{"compound": "amorphous In-Ga oxide (In:Ga = 1:2)", "system": "O atom (bonded to 1 In and 2 Ga; 2.98 Å from the defect) at interstitial H (charge -1; as H on metal; nearest metals Ga at 1.7 Å, Ga at 1.9 Å, In at 3.3 Å, Ga at 3.4 Å and Ga at 3.4 Å)", "method": "DFT (r2SCAN)", "remark": "such values missed their lab check; a learned potential made the glass; usually not the lowest form at this charge", "nuclear quadrupole coupling constant C_Q of ¹⁷O [MHz]": -3.81, "electric field gradient asymmetry parameter": 0.80}
{"compound": "a-InGaZnO (In:Ga:Zn = 2:3:1)", "system": "Zn atom (neighbours O at 1.87, 1.93 and 1.99 Å; nearest metal Ga at 3.06 Å; 2.1 Å from the defect) at an O vacancy with one H 3.0 Å away (charge 0; as H on metal; the missing O was bonded to 2 Ga and 1 Zn; the metals nearest to the vacant site are Zn at 2.1 Å, In at 2.1 Å, In at 2.5 Å, Ga at 3.2 Å and Ga at 3.6 Å)", "method": "DFT (r2SCAN)", "remark": "a learned potential made the glass; this form is never the stable one in HSE06", "spin-up minus spin-down s-electron count in the atomic PAW sphere [electrons]": 0.006, "p-projected spin density integrated over the atomic PAW sphere [electrons]": 0.012, "d contribution to the atomic spin moment inside the PAW sphere [electrons]": 0.012}
{"compound": "β-Si3N4(0001) with 6.0 OH and 6.0 NH per nm²", "system": "one impact of a neutral 25 eV Ar atom, incident along the normal, on a line that passes 1.51 Å from H 1.1 Å above the top and 0.44 Å from H 0.5 Å above the top, slab at 0 K, depths below the host's highest atom, negative above it", "method": "r2SCAN molecular dynamics", "remark": "one trajectory, not a mean", "projectile depth at 1.2 fs [Å]": -3.66, "projectile depth at 7.1 fs [Å]": -3.01, "projectile depth at 13 fs [Å]": -2.36, "projectile depth at 19 fs [Å]": -1.74, "projectile depth at 24.9 fs [Å]": -1.24, "projectile depth at 26.6 fs [Å]": -1.13}
{"compound": "encounter complex for gas-phase conversion of IrCl3 and SiH2I2 into IrCl2I and SiH2ClI by ligand exchange", "system": "S = 1", "method": "PW6B95-D3(BJ)//ωB97X-D3(BJ)", "remark": "not checked against measurements; strong spin-orbit coupling is left out", "enthalpy change from the free reactants at 298 K [kJ/mol]": -120.4}
{"compound": "elementary step CH3OH* → CH2OH* + H* on I-covered Mo(321) with 6.3 preadsorbed I atoms per nm²", "system": "1.11 nm² surface supercell", "method": "harmonic transition-state theory on rev-vdW-DF2", "remark": "this method missed its lab check on clean surfaces' barriers; the layer rearranges into a higher form than its reference, and a lower one may exist", "log10 of the rate constant of the forward reaction in s⁻¹ at 200 °C": 2.6, "log10 of the rate constant of the forward reaction in s⁻¹ at 300 °C": 4.2, "log10 of the rate constant of the forward reaction in s⁻¹ at 400 °C": 5.4, "300 °C reverse rate constant per site at unit coverages, log10(k/s⁻¹)": 4.1, "log10 of the reactive sticking coefficient at 300 °C, neglecting site blocking by the layer": -6.5}
{"compound": "Cu", "space_group": "Fm-3m", "system": "Co-Mn pair (Co on Cu's site and Mn on Cu's site), 108-site supercell", "method": "PBEsol on rescaled r2SCAN geometries", "remark": "the same calculation in r2SCAN missed its lab check on indium's pairs in Cu and Ag", "binding energy (most stable structure identified, positive for attraction and negative for repulsion) [eV]": 0.189}
{"compound": "wurtzite AlN", "space_group": "P63mc", "system": "Be on Al's site next to S on N's site, charge +1, spin 1/2, about Cs symmetry, nucleus: N with 4 Al at 1.89 to 1.90 Å, 2.89 Å from the atom with the most spin, mean of 2 alike", "method": "DD-PBE0 on HSE06 geometries", "isotropic hyperfine parameter A_iso of ¹⁴N [MHz]": 3.63, "axial part b of the ¹⁴N hyperfine interaction (A∥ = a_iso + 2b) [MHz]": 2.62, "¹⁴N nuclear quadrupole coupling constant [MHz]": 0.24, "net unpaired spin inside the atomic Voronoi polyhedron [electrons]": 0.045}
{"compound": "bare (111)-oriented iridium surface", "system": "surface Ir atom (bonded to H and 9 Ir; 0.1 Å above the adsorbate-free surface's top heavy atom) beside the adsorbed product of the step Et* → CH2=CH2* + H* (earlier: Et is adsorbed alone), adsorbate coverage of 0.98 per nm²", "method": "PBEsol ΔSCF on r2SCAN+rVV10 geometries", "remark": "the product may have lower forms", "Ir 4f7/2 core-level binding energy (CLBE, Fermi-level reference, aligned to one measured peak) [eV]": 60.53, "Ir 4f7/2 BE shift from the substrate signal [eV]": -0.27}
{"compound": "amorphous SiO2 with 4.1 OH per nm²", "system": "etch step (*O)2SiF2 + ClF3(g) → (*O)SiF3 + *OClF2 (ClF3 breaking the Si-O back bond; once the site has reacted with 1 HF), at the Si that starts bonded to F at 1.57, F at 1.58, O at 1.60 and O at 1.61 Å, whose 1.61 Å bond breaks, 1.45 nm² cell", "method": "HSE06-D3(BJ)//r2SCAN+rVV10 with a ωB97M-V cluster correction", "remark": "r2SCAN+rVV10 missed its lab check on barriers; a higher saddle may lie on the way; a lower path may exist; one patch of a glass that a learned potential made; one site of one small amorphous model; the surface is metastable, as it has a lower form", "barrier height ΔE‡ above the adsorbed pre-reaction complex [eV]": 0.55, "transition state energy E_TS referenced to the free reactants [eV]": 0.12, "reverse activation barrier [eV]": 0.62, "overall E_a (max. rise from any state to a later state) [eV]": 0.55}
{"compound": "the reaction AlH(acac)* → Al(acac)* + H* on Al/Cu-terminated θ-CuAl2(101)", "system": "acac: acetylacetonate", "method": "RPBE//rev-vdW-DF2", "remark": "the top lies below the separated reactants or products", "activation barrier relative to the adsorbed reactant [eV]": -0.11}
{"compound": "a-InGaZnO (In:Ga:Zn = 2:1:1)", "system": "O atom (bonded to 4 In; 2.79 Å from the defect) at an O vacancy with one H 2.6 Å away (charge -1; as H on metal; the missing O was bonded to 2 In and 2 Zn; the metals nearest to the vacant site are Zn at 1.6 Å, In at 1.9 Å, In at 2.1 Å, Zn at 2.5 Å and Zn at 3.5 Å)", "method": "DFT (r2SCAN)", "remark": "such values missed their lab check; a learned potential made the glass; metals trap two of the electrons, and in HSE06 such forms are almost never as stable as charge +1", "nuclear quadrupole coupling constant C_Q of ¹⁷O [MHz]": 2.29, "electric field gradient asymmetry parameter": 0.76}
{"compound": "bixbyite In2O3", "space_group": "Ia-3", "system": "interstitial N, net spin 1 μB at charge +4 and 0 μB at charge +3, in a metastable form at charge +3", "method": "DFT (r2SCAN)", "remark": "the same atoms are lower as another defect; the carrier changes its orbital on the way; one charge would lose its carrier to a band; the host also self-traps holes; from an extrapolated curve; such barriers missed their lab check, and real ones can be far lower", "Marcus barrier for hole capture in charge state +3 [eV]": 0.58}
{"compound": "sinoite (disilicon dinitride oxide)", "system": "C–N complex (C_N–N_O), lowest-energy structure taken separately for each charge", "method": "DFT (r2SCAN)", "remark": "the supercell may bias an open shell's anisotropy; not checked against measurements", "P_min (q = +1, E_F at VBM), lowest principal value of the elastic dipole tensor P_ij (P > 0 for expansion) [eV]": -20.2, "P_2 (principal elastic dipole components ordered P_1 ≤ P_2 ≤ P_3, positive = expansive), q = +1, E_F = E_VBM [eV]": -1.0, "P_1 in the +1 charge state for E_F = E_v (elastic dipole principal values ordered P_1 ≥ P_2 ≥ P_3, positive for dilatation of the crystal) [eV]": 9.6}
{"compound": "ScN", "space_group": "Fm-3m", "system": "cleavage on the (211) plane, cut between atomic planes 0.92 Å apart, with Sc and N outermost on both sides", "method": "DFT (r2SCAN)", "decohesion energy without relaxation at a separation of 0.15 Å beyond the equilibrium interplanar spacing [J/m^2]": 0.191, "decohesion energy without relaxation at a separation of 0.3 Å beyond the equilibrium interplanar spacing [J/m^2]": 0.679, "decohesion energy without relaxation at a separation of 0.45 Å beyond the equilibrium interplanar spacing [J/m^2]": 1.347, "decohesion energy without relaxation at a separation of 0.6 Å beyond the equilibrium interplanar spacing [J/m^2]": 2.115, "decohesion energy without relaxation at a separation of 0.71 Å beyond the equilibrium interplanar spacing [J/m^2]": 2.704, "decohesion energy without relaxation at a separation of 0.8 Å beyond the equilibrium interplanar spacing [J/m^2]": 3.187}
{"compound": "hydroxylated m-HfO2(-111) with 2.3 terminal and 2.3 bridging OH groups per nm²", "system": "band of the Hf-O stretch of OH bonded to two Hf (mixed with the antisymmetric W-F stretch of F bonded to Hf and W; antisymmetric Hf-O stretch of O bonded to three Hf and W; the lower in wavenumber of 2 such; one mode per cell) at the reacting site after the step O-H* + WF6 → O-WF5* + HF, 1.3 nm² supercell", "method": "r2SCAN+rVV10", "remark": "such values missed their lab check in r2SCAN+rVV10; other bonds also changed, which the equation doesn't show; the product may have lower forms; less sure, as it couples to atoms that were held", "band position (harmonic approximation) [cm⁻¹]": 440, "harmonic vibrational frequency upon H-to-D isotopic substitution [cm⁻¹]": 433}
{"compound": "4H-SiC", "space_group": "P63mc", "system": "Mg on Si's site next to P on C's site, on the quasi-cubic site of C and the quasi-cubic site of Si, net spin 3 μB at charge +2 and 2 μB at charge +1", "method": "DFT (r2SCAN)", "remark": "the spin is unsure; one charge would lose its carrier to a band; such barriers missed their lab check, and real ones can be far lower", "hole capture barrier E_b (classical, CCD, initial charge state q = +1) [eV]": 0.22, "Marcus barrier for hole capture in charge state +1 [eV]": 0.22}